Simulation summary

When a free-standing (011) film of 8 cation layers cut from polar orthorhombic (Pca21) Hf0.5Zr0.5O2 (polar axis c, Hf and Zr in alternate planes, with 1 × (O²⁻ added on the positive face and O²⁻ taken off on the negative face) per 37 Å² cell) is calculated with LDA on r2SCAN+rVV10 geometries (remark: not checked against measurements; it may have no barrier to the lower form; only metastable), the vacuum level of the positively polarized surface relative to the negatively polarized surface is 1.33 eV.